HISS gives Si_Hf defect near the interface between amorphous HfO₂ and the amorphous In₃GaZn₂O₈ beneath it (within a-HfO₂, 2.5 Å beyond interface 1, first shell of 8 O) (remark: one site in one model; a metastable level in HSE06; not converged with the cell's size; the same calculation in HSE06 missed its lab check) a transition level above valence band of amorphous In3GaZn2O8 (+1/0) of 1.07 eV.
TASK gives Zn_Al defect near the interface between amorphous Al₂O₃ and the amorphous In₃GaZn₂O₈ beneath it (within a-Al₂O₃, 1.3 Å beyond interface 1, first shell of 4 O) (remark: one site in one model; one charge is only metastable; the glass itself may hold the carrier; includes a wider rearrangement of the stack; involves a charge at which the stack's own anions bond to each other; the same calculation in HSE06 missed its lab check) a transition level above valence band of amorphous In3GaZn2O8 (+1/0) of -0.33 eV and a transition level above valence band of amorphous In3GaZn2O8 (+1/-1) of -0.10 eV.